Computed values

the elementary step HCHO* → CH₂* + O* over Ru(0001) in the presence of 1.3 adsorbed PhEt molecules per nm² (1.59 nm² cell, PhEt: ethylbenzene) was studied in optB88-vdW//rev-vdW-DF2 (remark: the same calculation in rev-vdW-DF2 missed its lab check on clean surfaces' barriers), where its activation barrier from the adsorbed reactant equals 0.89 eV and its reverse activation barrier from the separately adsorbed products equals 1.93 eV.
Within RPBE//rev-vdW-DF2, N₂H₄* → NH₂NH* + H* on acac-precovered Ir(211) (1.6 acac/nm²) (1.82 nm² cell, acac: acetylacetonate) (remark: the layer rearranges into a higher form than its reference, and a lower one may exist; the layer has a lower arrangement that the search missed; the layer rearranges into a lower form than its reference; the search may have missed a lower arrangement of the layer) is found to have an activation barrier from the adsorbed reactant of 0.86 eV and a reverse activation barrier from the separately adsorbed products of 1.22 eV.